DFT results

Task: estimate the N12 result for Au$_{3}$CuI$_{4}$ (space group P$\bar{4}$3m).
Answer: bulk modulus 38 GPa